DFT results

With GFN1-xTB (tight binding), we obtain for Co3NiSi4 (space group R3) (under biaxial strain of +0.75% in the (0001) plane) a cell volume per atom of 11.8 A^3/atom.
Calculations on Ge2SiN4 (space group I-42d) (-2% biaxial strain in the (001) plane) with MACE-MPA-0 (machine-learned potential) yield a cell volume per atom of 10.9 A^3/atom.
Calculations on ordered GaP0.25As0.25Sb0.5 (space group Pm) (+2.4% [100] uniaxial strain, lateral dimensions fixed) with DFT-PBE yield a ⟨dNN⟩ of 2.508 Å, a shortest P–neighbor distance in the first coordination shell of 2.412 Å and a maximum distance from P to its first-shell neighbors of 2.492 Å.
Calculations on AgIn3 (space group P-6m2) with DFT-PBE yield a calculated density of 7.643 g cm⁻³, a ⟨dNN⟩ of 3.089 Å, a unit-cell parameter a of 3.334 Å, a c-axis length of 10.21 Å and an average distance from the In site to its 12 nearest neighbors of 3.299 Å.
With DFT-PBEsol, we obtain for CuZn2ScSe4 (space group I-42m) (under biaxial strain of -3% in the (001) plane) a computed smallest direct gap of 1.502 eV.
Calculations on ordered Sc0.25Ga0.75N (space group P-6m2) with GFN1-xTB (tight binding) (remark: doubtful: it relaxed to a cell whose proportions differ from the given one's by over 8%) yield a cell volume per atom of 11.7 A^3/atom.
Calculations on copper(I) sulfide (Cu2S) (space group P43212) with PBE0 yield a computed band-gap energy of 2.42 eV. In the lab, Cu2S (P21/c) shows a band gap of 1.2 eV (indirect).
With DFT-PBE, we obtain for FeTaSe4 (space group Cmmm) (remark: not the ground state) a formation energy of -0.36 eV atom⁻¹.
Calculations on Ti3SiSe8 (space group C2/m) (-2.4% biaxial strain parallel to (100), zero out-of-plane strain) with DFT-PBE yield a DOS near EF (about ±0.4 eV) of 0.343 states/eV per atom.
With DFT (r2SCAN), we obtain for Al3NPSb (space group Cm) (+1.5% uniaxial strain along [100]) a unit-cell parameter a of 12.76 Å, a lattice constant b of 3.678 Å, a c-axis length of 5.260 Å, a calculated density of 3.674 g cm⁻³, a ⟨dNN⟩ of 2.123 Å and a shortest P–neighbor distance in the first coordination shell of 2.351 Å.
With hybrid DFT (HSE06), we obtain for GeC2O6 (space group C2) a computed smallest direct gap of 6.629 eV.
Calculations on Bi5AsSe3Te3 (space group P3m1) (under biaxial strain of +3% in the (0001) plane) with SevenNet-0+D3(BJ) (machine-learned potential) yield an energy difference ΔE with respect to the unstrained lattice of 8.344 meV/atom and a mean in-plane stress (negative in compression) of 1.425 GPa.
Calculations on Na2MgSe2 (space group Ibam) (ε_[001] = +2.4%, uniaxial) with DFT-PBEsol yield an energy difference ΔE with respect to the unstrained lattice of 0.975 meV/atom and a uniaxial stress (tension positive) of 0.670 GPa.
Calculations on Y2Fe5Ni5 (space group Amm2) with DFT-PBE yield a cell volume per atom of 14.2 A^3/atom.
With DFT-PBEsol, we obtain for HfWTe8 (space group P422) a DOS near EF (about ±0.2 eV) of 0.307 states/eV per atom.
With MACE-MPA-0 (machine-learned potential), we obtain for HgFeAl4Se8 (space group F-43m) a longitudinal wave velocity of the polycrystalline aggregate of 4.234 km s⁻¹, a polycrystalline transverse sound velocity of 2.056 km s⁻¹ and an elastic-constant Debye temperature TD of 243.3 K.
With PET-OMat-S (machine-learned potential), we obtain for SnGe3Si2N8 (space group Imm2) a lowest zone-centre optic mode frequency (negative when imaginary) of 174.2 cm⁻¹.
Calculations on TaNb3P4 (space group P1) (C2 order) with PBE+rVV10L yield a computed band-gap energy of 0.00 eV.
With DFT-PBEsol, we obtain for HfNbC2 (space group P4/mmm) (remark: doubtful: it includes the strain energy of another functional's geometry) a formation energy of -0.82 eV atom⁻¹.
Calculations on B2 MgAg (space group Pm-3m) (at a pressure of 4 GPa) with vdW-DF-C09 yield a computed band-gap energy of 0.00 eV. When MgAg (Pm-3m) at ambient pressure is measured, the band gap is 0 eV (metallic, no gap).
Calculations on Bi2ScLuO6 (space group P3m1) with DFT-PBE yield a calculated density of 8.681 g cm⁻³, a ⟨dNN⟩ of 2.270 Å, a unit-cell parameter a of 3.672 Å, a c-axis length of 12.02 Å and an average first-shell bond length around the Bi site of 2.455 Å.
With MACE-MPA-0 (machine-learned potential), we obtain for ordered Mg0.75Hg0.25O (space group Cm) a lowest zone-centre optic mode frequency (negative when imaginary) of 30.90 cm⁻¹.
With LAK, we obtain for body-centered tetragonal tin (space group I4/mmm) (+2.4% biaxial strain parallel to (110), zero out-of-plane strain) a computed band-gap energy of 0.00 eV. Measurements on unstrained Sn (α, Fd-3m) find a band gap of 0.0 eV (0 K).
Calculations on MnNiTi2O6 (space group R3) (sheared by +3.38% between the [11-20] and [0001] axes) with PET-OMat-S (machine-learned potential) yield an energy difference ΔE with respect to the unstrained lattice of 2.473 meV/atom and a σ_shear of 2.138 GPa.
Calculations on ordered Ti0.5Zr0.5C (space group P4/mmm) with DFT-PBEsol yield a cell volume per atom of 11.4 A^3/atom.
With DFT-PBEsol, we obtain for PtAgCu2 (space group C2/m) an average distance from the Ag site to its 12 nearest neighbors of 2.710 Å.
With DFT-PBEsol, we obtain for CuPt-ordered GaP0.5As0.5 (in the Al2PAs lattice) a ⟨dNN⟩ of 2.390 Å and an average distance from the Ga site to its 4 nearest neighbors of 2.414 Å.
With GLLB-SC, we obtain for Ba2SnTiO6 (space group P4mm) (remark: doubtful) an orientationally averaged effective hole mass (harmonic average) of 1.268 mₑ.
Calculations on CsRbZrCl6 (space group F-43m) (ε_[110] = +1.6%, uniaxial) with HSE06@PBE yield a computed smallest direct gap of 5.361 eV.
With DFT-PBE, we obtain for NiPt2 (space group Fm-3m) a cell volume per atom of 16.0 A^3/atom.
Calculations on VTa2NbC4 (space group Pmm2) (-2.25% uniaxial strain along [100]) with PET-OMAD-S (machine-learned potential) yield a cell volume per atom of 10.4 A^3/atom.
Calculations on ordered ZnS0.6Se0.4 (space group R3m) with DFT-PBE yield a computed band-gap energy of 1.38 eV.